First-principles data

* Ni₃Ru₃WMo₂Nb₃ (P-1, #2): vdW-DF2 (remark: doubtful: it includes the strain energy of another functional's geometry) enthalpy of mixing ΔH_mix from the Pmmm end members NbMoRuNi and NbWRuNi -0.840 meV per atom